DFT results

HSE06 ΔSCF run on SiO2 on Si(001) under 1.5% biaxial tension, mean line of the regular Si atoms inside the Si in a stack (remark: one small model of the interface) finished: Si 2p BE (vs. Si VBM, calibrated to one measured line) = 99.30 eV
RPBE//r²SCAN+rVV10 run on Br-covered TiN(100) at a coverage of 2.8 Br atoms/nm², starting from the clean surface, reaction Br(g) → Br(surface), 0.71 nm² cell (remark: not checked against measurements) finished: avg. reaction energy, zero to current coverage = -2.90 eV
r²SCAN+rVV10 run on wurtzite AlN with 41.7% Sc on the cation sublattice, stress-free, one quasi-random Al28Sc20N48 cell, single domain (remark: functionals disagree widely) finished: e33 = 2.88 C/m²
r²SCAN+rVV10 run on Si(001)-2x1:Cl containing one C atom in the subsurface position right below the reaction site, reaction SiH4(g) + Cl* → H* + SiH3Cl(g) (exchange with a surface group; the two bonds swap partners) at a surface Si atom, 2.36 nm² cell (remark: not checked against measurements) finished: adsorption energy before reaction (negative if bound) = -0.14 eV, reaction energy from separated reactants to separated products = -0.06 eV, product-complex energy relative to the separated reactants (products adsorbed, not yet desorbed) = -0.27 eV, desorption energy of the volatile product = 0.22 eV
ωB97M-V//ωB97X-D3(BJ) run on the gas-phase dissociative electron attachment e⁻ + CFBr3 → CFBr2⁻ + Br (remark: not checked against measurements) finished: 0 K thermochemical threshold energy = 0.14 eV
HSE06 on r²SCAN geometries run on amorphous multicomponent oxide with In, Ga and Zn cations in a mole ratio of 2:1:3, O atom (bonded to 1 In, 1 Ga and 1 Zn at 1.85 to 2.21 Å), defect-free, quenched sample 1 (remark: such values missed their lab check; a learned potential made the glass) finished: ¹⁷O NMR quadrupolar coupling parameter C_Q = 4.62 MHz
LAK on r²SCAN geometries run on InGaZnO4 (amorphous, quench rate = 3 K/ps), O atom (bonded to 3 In and 1 Ga; 3.68 Å from the defect) at an O vacancy (charge +2; the missing O was bonded to 2 In, 1 Ga and 1 Zn; nearest metals In at 2.0 Å, Zn at 2.1 Å, Ga at 2.3 Å, In at 2.8 Å and In at 2.8 Å) (remark: such values missed their lab check; a learned potential made the glass; includes a lasting rearrangement of the glass) finished: ¹⁷O NMR quadrupolar coupling parameter C_Q = -2.46 MHz
RPBE//r²SCAN+rVV10 run on β-Si3N4(0001) surface with 6.0 NH2/nm² and 6.0 NH/nm², reaction N-AlMeCl* + NH3 → N-AlCl(NH2)* + CH4 (co-reactant's ligand exchange; following N-H* + AlMe2Cl → N-AlMeCl* + CH4; the grafted Al is bonded to one N and two NH2 of the surface), 1.50 nm² cell (remark: not checked against measurements) finished: adsorption energy before reaction (negative if bound) = -0.14 eV, reaction energy from separated reactants to separated products = -0.92 eV, product-complex energy relative to the separated reactants (products adsorbed, not yet desorbed) = -0.85 eV, desorption energy of the volatile product = -0.07 eV
HSE06 hybrid DFT run on V3B4 (Immm) (remark: not checked against measurements) finished: G/A (ballistic) across (111) = 0.766 ×10¹⁵ S/m², orientation-averaged ballistic conductance per unit area = 0.762 ×10¹⁵ S/m²
HSE06 ΔSCF on r²SCAN+rVV10 geometries run on bare α-Al2O3(0001), N atom (in C8H24N4Ta; bonded to 2 C and Ta; one of 2 alike) of reacted Ta(NMe2)5 (split into C8H24N4Ta (on Al and O) and C2H6N (on Al)), coverage 0.73 per nm² (remark: not checked against measurements; other products may be lower) finished: core-level N 1s binding-energy shift (relative to N bonded to 2 C and Ta in gaseous Ta(NMe2)5, the mean over its unlike such atoms) = 1.01 eV
transition-state theory on PBE0-D3(BJ) run on gas-phase reaction RhCp(C2H4)2 + H2 → RhH(C2H4)2 + CpH (remark: not checked against measurements; the saddle lies below the separated products; oxidative addition wasn't searched) finished: lg(k′/s⁻¹) at 200 °C and 100 Pa coreactant partial pressure, pseudo-first-order = -13.2, lg(k′/s⁻¹) at 300 °C and 100 Pa coreactant partial pressure, pseudo-first-order = -10.2, lg(k′/s⁻¹) at 400 °C and 100 Pa coreactant partial pressure, pseudo-first-order = -8.2
r²SCAN+rVV10 run on non-crystalline SiO2 bearing 4.1 fluorine atoms per nm², etch step (*O)2SiF2 + CH3F(g) → (*O)SiF3 + *OCH3 (CH3F breaking the Si-O back bond), at the Si that starts bonded to F at 1.56, F at 1.58, O at 1.60 and O at 1.61 Å, whose 1.61 Å bond breaks, 1.45 nm² cell (remark: one patch of a glass that a learned potential made; one site of one small amorphous model; the surface is metastable, as it has a lower form) finished: barrier ZPE correction (referenced to the adsorbed initial state) = -0.03 eV, ΔZPE (separated reactants → TS) = -0.01 eV, ZPE correction to the reactant adsorption energy = 0.03 eV, zero-point term in the energy of reaction, referenced to the separated reactants = 0.07 eV
harmonic transition-state theory on RPBE//rev-vdW-DF2 run on reaction Al(hfac)(CH3)2* → Al(hfac)(CH3)* + CH3* on Cu(111), hfac: hexafluoroacetylacetonate (remark: the reactant is unbound in this method, so this means little) finished: log10 of the forward rate constant in s⁻¹ at 200 °C = -8.7, log10 of the forward rate constant in s⁻¹ at 300 °C = -5.3, log10 of the forward rate constant in s⁻¹ at 400 °C = -3.0
B3LYP-D4/C-PCM run on aqueous cleavage of the Si-Si bond of SiH-Si at a corner of a ten-atom cage cut from silicon and capped with H, as on a (111) face (a cluster model of silicon) by HF, 3 further explicit waters, etchant at 1 mol/L, associative path (remark: this method missed its lab check) finished: G(top) − G(bottom) at 25 °C for the two points that set the ωB97M-V barrier = 148.3 kJ mol⁻¹
r2SCAN meta-GGA run on amorphous oxide of In and Zn in the atomic ratio 5:1, In atom (bonded to 5 O at 2.06 to 2.16 Å), defect-free, quenched sample 2 (remark: such values missed their lab check, which had only other elements; a learned potential made the glass) finished: QCC C_Q for In-115 = -58 MHz, η (EFG) = 0.20
r²SCAN+rVV10 run on tetragonal (P42/nmc) ZrO2 with Ba on 3.12% of the cation sites and compensating vacancies on 1.56% of the O sites, stress-free, one quasi-random Zr31BaO63 cell (remark: the cell is held, and may deform if free) finished: effective IR-active phonon frequency = 137 cm⁻¹
transition-state theory on r²SCAN+rVV10 run on amorphous silicon nitride with excess silicon and 13 at.% incorporated H (SiN:H, simulated as Si52N56H16), reaction Si-N + H2O → Si-OH + H-N of one molecule with one Si-N bond, at one 1.75 Å bond picked for a low transition state, with the attacked Si bonded to 3 N and 1 Si, and the leaving N to 1 H and 2 Si at angles of 109° and 123° to the bond (remark: not checked against measurements; the glass is a bond-switching model; the attacked bond doesn't fully break; no tunnelling or back reaction) finished: log10 of the pre-exponential factor in s⁻¹ at 900 °C, including the zero-point contribution = 11.0
scalar-relativistic r²SCAN run on an isolated pair of neutral Ar and Bi atoms, lowest electronic state found, relative to the separate atoms (remark: not checked against measurements) finished: two-body interaction energy at 0.3 Å separation = 8654.3 eV, two-body interaction energy at 0.35 Å separation = 5848.9 eV, two-body interaction energy at 0.4 Å separation = 4064.2 eV, two-body interaction energy at 0.45 Å separation = 2896.2 eV, two-body interaction energy at 0.5 Å separation = 2122.8 eV, two-body interaction energy at 0.6 Å separation = 1221.2 eV
scalar-relativistic ωB97M-V run on isolated Al⁰–Cs⁰ atom pair, lowest electronic state found, spin-unrestricted (remark: unlike r2SCAN's) finished: net number of unpaired electrons at 0.8 Å = 2, net number of unpaired electrons at 0.9 Å = 2, net number of unpaired electrons at 1 Å = 2
PBE0-D3(BJ)//ωB97X-D3(BJ) run on polar dissociation of an isolated GaOF molecule to GaO⁺ and F⁻ by electron impact (remark: not checked against measurements) finished: 0 K thermochemical threshold energy = 11.05 eV
r2SCAN meta-GGA run on CoSi2 (Fm-3m), fluorite-type structure, in biaxial tension in (110), equal strains in the plane, free along its normal finished: d(Si–Si) of the most stretched bond at a biaxial strain of 0% = 2.656 Å, d(Si–Si) of the most stretched bond at a biaxial strain of 0.8% = 2.704 Å, d(Si–Si) of the most stretched bond at a biaxial strain of 2% = 2.779 Å, d(Si–Si) of the most stretched bond at a biaxial strain of 4% = 2.916 Å
PBE0-D3(BJ)//ωB97X-D3(BJ) run on the gas-phase dissociative ionization e⁻ + HfH(NMe2)2 → Hf(NMe2)2 + H⁺ + 2 e⁻ (remark: not checked against measurements) finished: 0 K thermochemical threshold energy = 16.68 eV
r²SCAN on r²SCAN+rVV10 geometries run on TiSi2(001) (Strukturbericht C54, clean surface), intact adsorbed N2H4, coverage 0.64 per nm² (remark: the thin slab distorts; the surface is metastable, as it has a lower form) finished: post-adsorption work function φ = 3.59 eV
r²SCAN ΔSCF run on amorphous oxide of In and Zn in the atomic ratio 1:1, Zn atom (neighbours O at 1.95, 1.96, 2.05 and 2.18 Å; H at 1.83 Å; nearest metal Zn at 2.76 Å; 1.83 Å from the defect) at an O vacancy holding one H (charge -1; as H on metal; the missing O was bonded to 3 In and 1 Zn; nearest metals In at 1.7 Å, In at 2.3 Å, In at 2.5 Å, In at 2.5 Å and Zn at 3.5 Å) (remark: not checked against measurements; a learned potential made the glass; it may ionize in a larger cell; metals trap two of the electrons, and in HSE06 such forms are almost never as stable as charge +1; without the cell's charged background, about 0.2 eV higher per unit of positive charge) finished: Zn 2p BE shift vs. mean Zn BE of the defect-free film = -0.22 eV
PBEsol at r²SCAN's lattice run on zinc-blende GaAs (F-43m), S on As's site next to Si on As's site, charge 0, Cs symmetry finished: average distance between the defect Si and its 4 neighbouring Ga atoms in a supercell of 64 lattice sites sampled at a single k-point = 2.373 Å, average distance between the defect S and its 4 neighbouring Ga atoms in a supercell of 64 lattice sites sampled at a single k-point = 2.482 Å
PBE0-D3(BJ) run on gas-phase reaction GaH3 → GaH2 + H finished: interatomic distance from gallium to the hydrogen atom of the leaving ligand in the reactant = 1.554 Å, total Mayer-Wiberg bond order to the leaving ligand = 0.95, k_rel (relaxed force constant) of the bond undergoing dissociation = 228 N/m, Bader fragment charge of the leaving ligand before dissociation = -0.39 e, unrelaxed electronic dissociation energy = 341 kJ mol⁻¹
BEEF-vdW on rev-vdW-DF2 geometries run on bare Ru(0001), ordered monolayer of the carboxylic acid C11H5F17O2 (R-COOH → RCOO* + ½ H2, R = 1H,1H,2H,2H-perfluorodecyl), 2.27 molecules per nm², 1 per cell (remark: this kind of calculation missed its lab check; such changes were mostly too negative) finished: work-function modification Δϕ due to the coating = -0.57 eV
r2SCAN meta-GGA run on S substituting for Si at the metastable form of the coincidence interface of tetragonal MoSi2(110) with O-terminated α-quartz SiO2(0001), substituting for Si 0.2 Å from the interface plane, one solute atom per 1.59 nm², matched at 9:7 surface cells, rotated by 19°, SiO2 strained by 4.4% and 4% (remark: not checked against measurements; an idealized interface, with no sites tried inside the SiO2; the partner has distorted; the clean interface may be only metastable; the host has moments that may be an artifact; the solute relaxes over 1 Å off that site) finished: segregation energy from substitutional solution in the MoSi2 bulk (negative when the solute is bound) = -2.33 eV
HSE06 on r²SCAN geometries run on amorphous In-Zn oxide (In:Zn = 1:3), In atom (bonded to 6 O; 2.60 Å from the defect) at interstitial H (charge -1; as a hydroxyl; nearest metals Zn at 2.2 Å, Zn at 2.4 Å, Zn at 2.4 Å, In at 2.6 Å and Zn at 2.7 Å) (remark: such values missed their lab check, which had only other elements; a learned potential made the glass; it may ionize in a larger cell; metals trap two of the electrons, and in HSE06 such forms are almost never as stable as charge +1; includes a lasting rearrangement of the glass; the sign means little, as η is near 1) finished: QCC C_Q for In-115 = 223 MHz
RPBE on r²SCAN geometries run on W (Im-3m), W-site Se at the energy barrier top for 1/2[1-11] shear on (110) (remark: not checked against measurements) finished: E_seg at the site nearest the fault plane, negative for binding = -1.124 eV
LC-ωPBE-D3(BJ)/SMD//B3LYP-D4 with no outer waters run on the aqueous half-reaction [V(OH)(H2O)5]²⁺ + H⁺ + e⁻ ⇌ [V(H2O)6]²⁺ (remark: the same calculation in ωB97M-V/SMD missed its lab check; the method's mean absolute error on like measurements is 0.44 V) finished: E°_red (vs. SHE) = 0.37 V
LAK on r²SCAN geometries run on amorphous multicomponent oxide with In, Ga and Zn cations in a mole ratio of 4:2:3, Ga atom (with a share of the trapped electrons; neighbours O at 1.85, 1.90 and 1.95 Å; nearest metal In at 2.61 Å; 2.29 Å from the defect) at interstitial H (charge -1; as a hydroxyl; nearest metals Zn at 2.3 Å, Ga at 2.3 Å, Zn at 2.6 Å, Zn at 2.7 Å and In at 2.7 Å) (remark: such values missed their lab check; a learned potential made the glass; metals trap two of the electrons, and in HSE06 such forms are almost never as stable as charge +1; the sign means little, as η is near 1) finished: nuclear quadrupole coupling constant C_Q of ⁷¹Ga = -21.0 MHz, η (EFG) = 0.88